Within r2SCAN+D3(BJ), monoclinic NbTe2 is found to have a density of states within about 0.4 eV of the Fermi level of 0.390 states/eV per atom.

Within r2SCAN+D3(BJ)-ATM, HfSc8P6 (R-3, no. 148) (under 1.5 GPa) is found to have a density of states within about 0.4 eV of the Fermi level of 0.435 states/eV per atom.

ScCoC (P42/mmc) (spins alternating (110) planes) was studied in WC, where its density of states within about 0.4 eV of the Fermi level equals 0.647 states/eV per atom.

Within TPSS, Al3B4N6As (R3m) (+0.8% biaxial strain in the (0001) plane) is found to have a density of states within about 0.4 eV of the Fermi level of 0.058 states/eV per atom, an energy relative to the unstrained cell of 1.663 meV/atom and a mean in-plane stress, positive in tension of 3.519 GPa.

PbSn4ZnSe6 (P2/m) was studied in r²SCAN, where its density of states within about 0.4 eV of the Fermi level equals 0.070 states/eV per atom.

Within v2-sregTM, Co2Ca3O6 (R-3c, no. 167) is found to have a density of states within about 0.4 eV of the Fermi level of 0.518 states/eV per atom, a spin polarisation near the Fermi level of -32.05 % and a largest spin moment on one atom of 2.769 μB. Experiment gives Co2Ca3O6 (R-3c) an ordered moment of 5.3 μB (for Co, CoII site, long-period incommensurate structure, moments along c, neutron diffraction).

VPd (P4/mmm) was studied in TM, where its density of states within about 0.4 eV of the Fermi level equals 0.999 states/eV per atom.

PdCaGe (P21/c, no. 14) (fixed CaPdSi cell) was studied in MS0, where its density of states within about 0.4 eV of the Fermi level equals 0.383 states/eV per atom.

Al3Ir8Mg4Si (Pm-3m, no. 221) was studied in HSE (remark: doubtful), where its density of states within about 0.4 eV of the Fermi level equals 0.192 states/eV per atom.

In6N2P3Sb (Pm) (+0.5% biaxial strain in the (010) plane) was studied in GGA-PBEsol, where its density of states within about 0.4 eV of the Fermi level equals 0.117 states/eV per atom, its energy relative to the unstrained cell equals 0.431 meV/atom and its mean in-plane stress, positive in tension equals 0.694 GPa.

Fe15Pt (Pm-3m, no. 221) (-0.5% uniaxial strain parallel to [001]) was studied in GGA-PBEsol, where its density of states within about 0.4 eV of the Fermi level equals 0.904 states/eV per atom, its spin polarisation near the Fermi level equals 16.44 %, its largest spin moment on one atom equals 2.357 μB, its energy relative to the unstrained cell equals 0.188 meV/atom and its uniaxial stress, positive in tension equals -0.912 GPa.

Within GGA-PBEsol, AlNiCoTi (F-43m, no. 216) is found to have a density of states within about 0.4 eV of the Fermi level of 0.834 states/eV per atom and a spin polarisation near the Fermi level of -4.14 %.

MnCoFe (Pnma, no. 62) (+1% uniaxial strain parallel to [010]) was studied in HSE, where its density of states within about 0.4 eV of the Fermi level equals 0.631 states/eV per atom, its energy relative to the unstrained cell equals 1.527 meV/atom and its uniaxial stress, positive in tension equals 5.111 GPa.

Co3RuNi4Si4 (P-1) (+2% biaxial strain in the (100) plane, other dimensions held) was studied in r2SCAN+SOC, where its density of states within about 0.4 eV of the Fermi level equals 0.806 states/eV per atom.

PbSi7C3Ge5 (R3m, no. 160) was studied in BLYP, where its density of states within about 0.4 eV of the Fermi level equals 0.087 states/eV per atom.

ordered In2.5Al0.5As0.5P3.5 (R3m, no. 160) (ε_biax = -3% in the (0001) plane) was studied in GGA-PBEsol, where its density of states within about 0.4 eV of the Fermi level equals 0.181 states/eV per atom, its energy relative to the unstrained cell equals 21.82 meV/atom and its mean in-plane stress, positive in tension equals -4.841 GPa.